LaYRu4P4 (P4/mmm) / r2SCAN / maximum ρλ over the transport axes: 19.5 ×10⁻¹⁶ Ω m²
La2CuAg2 (Amm2) / r2SCAN / maximum ρλ over the transport axes: 17.5 ×10⁻¹⁶ Ω m²
Pr3Pt4 (R-3) / r2SCAN / maximum ρλ over the transport axes: 35.7 ×10⁻¹⁶ Ω m²
1T-PdS2 / r²SCAN+rVV10 / maximum ρλ over the transport axes: 34.8 ×10⁻¹⁶ Ω m²